First-principles data

Formula  System  Functional  Remark  Arrhenius activation energy of the reaction from the adsorbed state (400 °C) [eV]  Log10 of the prefactor of the reaction from the adsorbed state in s⁻¹ (400 °C)  Log10 of the rate constant of the reaction from the adsorbed state in s⁻¹ (400 °C)  Log10 of the reverse rate constant in s⁻¹ (400 °C)  Log10 of the reaction probability per collision (400 °C)
a-SiO$_2$ (4.1 OH/nm²)  reaction O-H* + MoCl5 → O-MoCl4* + HCl at a full inhibitor layer of butyl(dimethylamino)dimethylsilane (bound by SiMe2(nBu)(NMe2) + H* → SiC6H15* + C2H7N; 2.1 per nm²), 1.45 nm² supercell, gas pressure 10 Pa  transition-state theory on r2SCAN+rVV10  not checked against measurements; from a constrained structure, not a true saddle; one patch of a glass that a learned potential made; the slab has a lower form; with estimated vibrations  1.09  12.2  4.1  11.2  -8.6